Calculated properties

HfO9Sr3Ti2 [P4/mmm, tetragonal], +1% biaxial strain in the (100) plane by GGA-PBEsol => computed min. direct gap 2.008 eV
sulfur [P3_221, trigonal] by GW (G0W0@PBE) => computed min. direct gap 3.458 eV